Computed values

Task: estimate the PBE result for a 2D form of tungsten ditelluride (+1.5% uniaxial strain along the shortest lattice vector).
Answer: IP 4.72 eV

Q: What does r2SCAN give for a 2D form of molybdenum ditelluride (isotropic in-plane strain of +1.2%)?
A: The IP is 5.13 eV.

Task: estimate the r2SCAN result for a 2D form of gallium(II) sulfide.
Answer: IP 6.45 eV

Q: What does r2SCAN give for a 2D form of HfSSe (remark: doubtful)?
A: The IP is 6.15 eV.

Q: What does r2SCAN give for a sheet of ScInSe2Te (remark: doubtful)?
A: The IP is 6.04 eV.

Q: What does HSE06@PBE give for a sheet of GeSe?
A: The IP is 4.78 eV.

Q: What does PBE give for a 2D form of Sc₂SSeTe (remark: doubtful)?
A: The IP is 5.56 eV.

Q: What does WC give for a 2D form of WSSe (isotropic in-plane strain of -2.4%) (remark: doubtful)?
A: The IP is 5.74 eV.

Q: What does PBE give for a 2D form of SnSSe (isotropic in-plane strain of +6%) (remark: doubtful)?
A: The IP is 6.48 eV.

Q: What does BLYP give for a 2D form of hafnium diselenide (isotropic in-plane strain of -0.5%)?
A: The IP is 6.15 eV.

Task: estimate the SCAN result for a 2D form of SnTiO₃ (at the lattice parameters of SnHfO₃).
Answer: IP 5.51 eV

Q: What does PBE give for a sheet of GeSSe (+1.5% biaxial strain in its plane) (remark: doubtful)?
A: The IP is 6.24 eV.